At the CCSD(T)//ωB97X-D3(BJ) level, the gas-phase protolysis Al(CH3)3 + H2O2 → Al(CH3)2(OOH) + CH4 (remark: the same calculation in ωB97M-V missed its lab check on activation energies) shows an activation enthalpy at 298 K (from separated reactants, singlet path) of -7.0 kJ/mol. At the r²SCAN-D4//PBE0-D3(BJ) level, the gas-phase reaction GaMe2(NHEt) → GaMe2(NH2) + C2H4 (remark: not checked against measurements; a lower saddle may have been missed) shows an activation enthalpy at 298 K (one step) of 276.0 kJ/mol. At the ωB97M-V//PBE0-D3(BJ) level, the gas-phase reaction SiH3(NHtBu) → SiH3(NH2) + Me2C=CH2 (remark: not checked against measurements) shows an activation enthalpy at 298 K (one step) of 295.9 kJ/mol, a Gibbs energy of activation at 298 K and 1 bar (one step) of 293 kJ/mol, a Gibbs energy of activation at 500 K and 1 bar (one step) of 290 kJ/mol and a Gibbs energy of activation at 700 K and 1 bar (one step) of 288 kJ/mol. According to PBE0-D3(BJ), the gas-phase reaction W(NEt2)6 → W(NHEt)(NEt2)5 + C2H4 (remark: not checked against measurements) has an activation enthalpy at 298 K (one step) of 268.4 kJ/mol and an activation entropy at 298 K and 1 bar (one step) of -5 J/(mol K).